We ran r²SCAN ΔSCF on r²SCAN+rVV10 geometries on a surface Hf atom (bonded to 4 F and 4 O; 2.2 Å below the adsorbate-free surface's top heavy atom) beside intact adsorbed trisilylamine on fluorinated m-HfO2(-111) at a coverage of 18.3 F atoms nm⁻² (surface coverage 0.76 nm⁻²) (remark: its lab check passed, but had no case like this; the surface is metastable, as it has a lower form; a bond of the surface opens; less sure for a transition metal in a compound) and found that its Hf 4f7/2 binding energy shift relative to the substrate peak is 1.00 eV, its initial-state term of ΔEB(Hf 4f7/2) relative to the substrate line is 0.71 eV and its final-state contribution to the Hf 4f7/2 core-level shift relative to the substrate peak is 0.29 eV.